DFT-PBEsol run on Al2AsP (space group R3m) finished: static dielectric constant = 11.0
DFT-PBE run on ordered Mg0.5Cd0.5S (space group P3m1), +1% uniaxial strain along [1-100] finished: mean transverse strain = -0.344 %
rev-vdW-DF2 run on ordered ReS1.25Se0.25Te0.5 (space group P3m1), at 2 GPa finished: computed band gap = 0.00 eV
WC run on TaZrSi2 (space group R-3m) finished: volume = 17.8 Å³/atom
DFT-PBEsol run on wurtzite zinc oxide (space group P63mc) finished: lowest optical phonon at the zone centre (negative if imaginary) = 94.29 cm⁻¹
SevenNet-0 (machine-learned potential) run on NiCuIn (space group P3m1) finished: elastic constant C44 = 46.13 GPa, Poisson's ratio (Hill average) = 0.433
PET-OMAD-S (machine-learned potential) run on ordered Ge0.5Si0.5P (space group P3m1) (remark: doubtful: it includes the strain energy of another functional's geometry) finished: formation energy = -0.03 eV/atom
DFT-PBEsol run on WC-type hafnium monosulfide (space group P-6m2) (remark: without LO-TO splitting) finished: highest zone-center phonon = 324 cm-1
DFT-PBE run on rock-salt ZrC (space group Fm-3m), +2.4% biaxial strain in the (110) plane, other dimensions held finished: computed band gap = 0.00 eV
DFT-PBEsol run on δ-tungsten mononitride, -1% uniaxial strain along [1-100] (remark: without LO-TO splitting) finished: highest zone-center phonon = 486 cm-1
DFT-PBE run on Zr2SnPtS8 (space group C2/c) finished: formation energy = -0.90 eV/atom
PET-OMat-S (machine-learned potential) run on ordered Cd0.5Zn0.5S0.5Se0.5 (space group R3m), -1% biaxial strain in the (0001) plane finished: volume = 24.5 Å³/atom